{"formula": "ZrSi2", "sg": "Cmcm", "case": "dissolved Mg, rich limits set by the pure elements or spontaneous vacancies, ignoring other compounds", "xc": "optB86b-vdW on r²SCAN geometries", "remark": "not checked against measurements", "equilibrium activation energy for diffusion by the interstitial mechanism, relative to its most stable site (Zr-rich limit) [eV]": 4.87, "equilibrium activation energy for diffusion by the interstitial mechanism, relative to its most stable site (Si-rich limit) [eV]": 3.87}
{"formula": "cubic Ni3Si (trinickel silicide)", "sg": "No. 221", "case": "Nb dissolved, chemical-potential range limited by precipitation of the pure elements or by vacancies forming spontaneously, without other compounds as competing phases", "xc": "RPBE on r²SCAN geometries", "remark": "not checked against measurements; a lower, disordered structure isn't counted; this route is in doubt", "equilibrium activation energy for diffusion by the interstitial mechanism, relative to its most stable site (Ni-rich limit) [eV]": 6.08, "equilibrium activation energy for diffusion by the interstitial mechanism, relative to its most stable site (Si-rich limit) [eV]": 4.85}
{"formula": "hexagonal ZrB2 (zirconium boride)", "sg": "No. 191", "case": "Na dissolved, chemical-potential range limited by precipitation of the pure elements or by vacancies forming spontaneously, without other compounds as competing phases", "xc": "optB86b-vdW on r²SCAN geometries", "remark": "not checked against measurements; may not be converged with the cell's size; this route is in doubt", "equilibrium activation energy for diffusion by the interstitial mechanism, relative to its most stable site (Zr-rich limit) [eV]": 7.85, "equilibrium activation energy for diffusion by the interstitial mechanism, relative to its most stable site (B-rich limit) [eV]": 11.00}
{"formula": "V2N", "sg": "P-31m", "case": "dissolved Li, rich limits set by the pure elements or spontaneous vacancies, ignoring other compounds", "xc": "RPBE on r²SCAN geometries", "remark": "not checked against measurements", "equilibrium activation energy for diffusion by the interstitial mechanism, relative to its most stable site (V-rich limit) [eV]": 3.64, "equilibrium activation energy for diffusion by the interstitial mechanism, relative to its most stable site (N-rich limit) [eV]": 4.92}
{"formula": "orthorhombic Ni2Si (dinickel silicide)", "sg": "No. 62", "case": "Be dissolved, chemical-potential range limited by precipitation of the pure elements or by vacancies forming spontaneously, without other compounds as competing phases", "xc": "optB86b-vdW on r²SCAN geometries", "remark": "not checked against measurements", "equilibrium activation energy for diffusion by the interstitial mechanism, relative to its most stable site (Ni-rich limit) [eV]": 3.89, "equilibrium activation energy for diffusion by the interstitial mechanism, relative to its most stable site (Si-rich limit) [eV]": 2.59}
{"formula": "VN", "sg": "P-6m2", "case": "dissolved Na, rich limits set by the pure elements or spontaneous vacancies, ignoring other compounds", "xc": "RPBE on r²SCAN geometries", "remark": "not checked against measurements; a structure wasn't relaxed in its final electronic state; this route is in doubt", "equilibrium activation energy for diffusion by the interstitial mechanism, relative to its most stable site (V-rich limit) [eV]": 6.87, "equilibrium activation energy for diffusion by the interstitial mechanism, relative to its most stable site (N-rich limit) [eV]": 8.82}
{"formula": "trigonal Nb2N (niobium subnitride)", "sg": "No. 162", "case": "Sn dissolved, chemical-potential range limited by precipitation of the pure elements or by vacancies forming spontaneously, without other compounds as competing phases", "xc": "RPBE on r²SCAN geometries", "remark": "not checked against measurements; a lower, disordered structure isn't counted; this route is in doubt", "equilibrium activation energy for diffusion by the interstitial mechanism, relative to its most stable site (Nb-rich limit) [eV]": 5.92, "equilibrium activation energy for diffusion by the interstitial mechanism, relative to its most stable site (N-rich limit) [eV]": 7.13}
{"formula": "cubic HfC (hafnium(IV) carbide)", "sg": "No. 225", "case": "Co dissolved, chemical-potential range limited by precipitation of the pure elements or by vacancies forming spontaneously, without other compounds as competing phases", "xc": "PBEsol on r²SCAN geometries", "remark": "not checked against measurements", "equilibrium activation energy for diffusion by the interstitial mechanism, relative to its most stable site (Hf-rich limit) [eV]": 2.94, "equilibrium activation energy for diffusion by the interstitial mechanism, relative to its most stable site (C-rich limit) [eV]": 3.01}